Simulation summary

## β-SrCN2
DD-RSH-CAM results
computed bandgap: 5.82 eV

## 8H-ZnS in P63mc, +1.6% biaxial strain in the (11-20) plane
evGW@r2SCAN results
computed bandgap: 3.79 eV
measured: unstrained ZnS (8H, P63mc): band gap = 3.83 eV

## Ti3N4 in R-3m, on the lattice of Zr3N4
mTASK results
remark: doubtful: the gap is so narrow that the bands may be crossed or inverted
computed bandgap: 0.14 eV
measured: unstrained Ti3N4 (phase not stated): optical gap = 0.93 eV

## MgAg2GeS4 in I-4
HSE06 hybrid DFT results
computed bandgap: 2.47 eV

## LaSi3Ge2 in Imm2
HSE06 hybrid DFT results
computed bandgap: 0.00 eV

## BaMgSe2 in R3m
TASK results
computed bandgap: 3.26 eV

## NaCuHgSnSe4 in I-4
optPBE-vdW results
computed bandgap: 0.00 eV

## Mg2Cd2Se3Te in Cm
HSE06 hybrid DFT results
computed bandgap: 0.58 eV